Simulation summary

When the 180° (010) wall between ferroelectric domains of Pca21 orthorhombic Hf0.857Y0.071Nb0.071O2 (tetragonal component switched, polar layers matched across the boundary, locally orthorhombic Pbca, one sample of random alloy disorder on 168 sites) is calculated with r2SCAN+rVV10 (remark: not checked against measurements), the wall energy is -44 mJ/m² and the mean barrier for the wall to move one step, held flat (with oxygen crossing the cation plane) is 270 mJ/m². When the 180° (010) wall between ferroelectric domains of Pca21 orthorhombic Hf0.750Ce0.250O2 (tetragonal component switched, polar layers matched across the boundary, locally orthorhombic Pbca, one sample of random alloy disorder on 168 sites) is calculated with HSE06 on r2SCAN+rVV10 geometries (remark: not checked against measurements), the wall energy is 6 mJ/m².